[ωB97M-V//ωB97X-D3(BJ)] gaseous Ti(NH2)2⁻, anion of: diamidotitanium: spin degeneracy of the electronic ground state = 2
[ωB97M-V//ωB97X-D3(BJ)] gaseous IrFCl2, name: dichlorofluoroiridium: spin degeneracy of the electronic ground state = 3
[ωB97M-V//ωB97X-D3(BJ)] gaseous SiF(NMe2)2⁺, cation of: bis(dimethylamido)fluorosilicon: spin degeneracy of the electronic ground state = 1
[ωB97M-V//ωB97X-D3(BJ)] gaseous NCl2⁺, cation of: nitrogen dichloride: spin degeneracy of the electronic ground state = 1
[ωB97M-V//PBE0-D3(BJ)] gaseous IrCp(CO)(PF3): ground-spin-state multiplicity = 1
[ωB97M-V//ωB97X-D3(BJ)] gaseous Al(NCO), name: (isocyanato)aluminium: spin degeneracy of the electronic ground state = 1
[ωB97M-V//PBE0-D3(BJ)] gaseous VCl3(NHMe): ground-spin-state multiplicity = 2
[ωB97M-V//ωB97X-D3(BJ)] gaseous MoCl(CO), name: carbonylchloromolybdenum: spin degeneracy of the electronic ground state = 6
[ωB97M-V//ωB97X-D3(BJ)] gaseous Sb(OH)⁺, cation of: hydroxoantimony: spin degeneracy of the electronic ground state = 2
[ωB97M-V//ωB97X-D3(BJ)] gaseous CrO2Cl⁺, cation of: chlorodioxochromium: spin degeneracy of the electronic ground state = 1
[ωB97M-V//ωB97X-D3(BJ)] gaseous RhF2(OH), name: difluoro(hydroxo)rhodium: spin degeneracy of the electronic ground state = 3
[ωB97M-V//ωB97X-D3(BJ)] gaseous W(O)Me, name: methyloxotungsten: spin degeneracy of the electronic ground state = 4
[ωB97M-V//ωB97X-D3(BJ)] gaseous W(CO)(PH3)⁻, anion of: carbonyl(phosphine)tungsten (remark: spin-contaminated): spin degeneracy of the electronic ground state = 2
[ωB97M-V//ωB97X-D3(BJ)] gaseous PHMe⁺, cation of: hydrido(methyl)phosphorus: spin degeneracy of the electronic ground state = 1
[ωB97M-V//PBE0-D3(BJ)] gaseous PEt2: ground-spin-state multiplicity = 2
[ωB97M-V//ωB97X-D3(BJ)] gaseous SF2Cl⁺, cation of: chlorodifluorosulfur: spin degeneracy of the electronic ground state = 1
[ωB97M-V//ωB97X-D3(BJ)] gaseous Si(O)Me⁻, anion of: methyloxosilicon: spin degeneracy of the electronic ground state = 1
[ωB97M-V//ωB97X-D3(BJ)] gaseous Mo(NtBu)2H⁻, anion of: bis(tert-butylimido)hydridomolybdenum (remark: a ground state's spin is unsure): spin degeneracy of the electronic ground state = 3
[ωB97M-V//PBE0-D3(BJ)] gaseous Rh(CH2CHCH2)3: spin multiplicity of the most stable electronic state = 1
[ωB97M-V//ωB97X-D3(BJ)] gaseous FeCl(CO)⁺, cation of: carbonylchloroiron: spin degeneracy of the electronic ground state = 5
[ωB97M-V//PBE0-D3(BJ)] gaseous [Cu(OH)]2: ground-spin-state multiplicity = 1
[ωB97M-V//ωB97X-D3(BJ)] gaseous Hf(OEt)2⁻, anion of: diethoxohafnium: spin degeneracy of the electronic ground state = 2
[ωB97M-V//ωB97X-D3(BJ)] gaseous Pd(hfac)2⁺, cation of: bis(hexafluoroacetylacetonato)palladium: spin degeneracy of the electronic ground state = 2
[ωB97M-V//ωB97X-D3(BJ)] gaseous Si(OSiH3), name: (siloxo)silicon: spin degeneracy of the electronic ground state = 2